Simulation summary

[r2SCAN+D3(BJ)] SnAg2Ba2 (C2/c), (010) surface, 6.3 Å film (remark: doubtful: it includes the strain energy of another functional's geometry): surface energy = 0.78 J/m²